SevenNet-l3i5 (machine-learned potential) run on Sn2NiAg5 [Pmm2, no. 25] finished: incompressibility = 93 GPa
DFT (LDA) run on SnGe2SiO8 [C2/m, no. 12] finished: incompressibility = 249 GPa
GFN1-xTB (tight binding) run on In3P2As [C2221, no. 20] finished: incompressibility = 62 GPa
rigid-ion Morse (force field) run on BaSrTi2O6 [P4/mmm] finished: incompressibility = 165 GPa
PET-OMat-S (machine-learned potential) run on Ag2Mg3Se4 [P-43m, no. 215] finished: incompressibility = 47 GPa
MACE-MPA-0+D3(BJ) (machine-learned potential) run on Al2LuLaO6 [P-3m1, no. 164] finished: incompressibility = 158 GPa
DFT (PBEsol) run on CuS (cupric sulfide) [F-43m, no. 216] finished: incompressibility = 97 GPa
DFT (PBEsol) run on Al4ZnMgTe8 [F-43m, no. 216] finished: incompressibility = 52 GPa
DFT (PBE) run on CuAl3 [Pm-3m] (remark: doubtful) finished: incompressibility = 93 GPa
DFT (PBE) run on rock-salt tantalum monocarbide finished: incompressibility = 325 GPa [observed: bulk modulus = 283 GPa (rock salt, single crystal, from measured single-crystal elastic constants)]
DFT (PBE) run on rock-salt lanthanum monotelluride finished: incompressibility = 54 GPa [observed: bulk modulus = 60.6 GPa]
MACE-MPA-0 (machine-learned potential) run on La3TiAl2O9 [Cmmm] finished: incompressibility = 196 GPa
PBE+D3(BJ) run on WSSe [R3m, no. 160] finished: incompressibility = 62 GPa
DFT (PBEsol) run on In6PAs2Sb3 [Pm] finished: incompressibility = 49 GPa
DFT (PBE) run on cubic cesium lead trifluoride [Pm-3m, no. 221] finished: incompressibility = 39 GPa
PET-MAD-S 1.6 (machine-learned potential) run on hcp hafnium finished: incompressibility = 81 GPa [observed: bulk modulus = 109 GPa (hcp)]
PET-OMAD-S (machine-learned potential) run on B2 ZrRu [Pm-3m] finished: incompressibility = 184 GPa
GFN1-xTB (tight binding) run on Al5P4Sb [Imm2, no. 44] finished: incompressibility = 71 GPa
PBE+D3(BJ) run on SnCdPAs [R3m, no. 160] finished: incompressibility = 52 GPa
SevenNet-l3i5 (machine-learned potential) run on Al2GaScN4 [P-42m, no. 111] finished: incompressibility = 158 GPa
PET-OMat-S (machine-learned potential) run on WTaGe2Si2 [C2, no. 5] finished: incompressibility = 174 GPa
DFT (PBE) run on Cs3Bi (caesium bismuthide) [Fm-3m, no. 225] finished: incompressibility = 8 GPa
PET-OMAD-S (machine-learned potential) run on Ta3MoVC5 [R3m] finished: incompressibility = 306 GPa
DFT (r2SCAN) run on TiHfPb2O6 [P4mm, no. 99] finished: incompressibility = 121 GPa
MACE-MPA-0 (machine-learned potential) run on VFe3N [P4/mmm] finished: incompressibility = 196 GPa
PET-OMat-S+D3(BJ) (machine-learned potential) run on Sb2S3 (antimony(III) sulfide) [R-3m, no. 166] finished: incompressibility = 39 GPa [observed: Sb2S3 (Pnma): bulk modulus = 26.9 GPa]
MACE-MPA-0 (machine-learned potential) run on Zr2Hf4CS5 [Cm, no. 8] (remark: doubtful: this method may have relaxed the cell to another structure than the given one) finished: incompressibility = 116 GPa
SevenNet-0 (machine-learned potential) run on Sc5AlN6 [C2/m] finished: incompressibility = 196 GPa
DFT (PBE) run on MoReO6 [P4mm, no. 99] finished: incompressibility = 178 GPa
DFT (r2SCAN) run on Nb4GeC3 [P-43m, no. 215] finished: incompressibility = 167 GPa
PET-MAD-S 1.6 (machine-learned potential) run on SbAlNP [R3m, no. 160] finished: incompressibility = 79 GPa
SevenNet-l3i5 (machine-learned potential) run on AgMo2KC2 [P-6m2, no. 187] finished: incompressibility = 95 GPa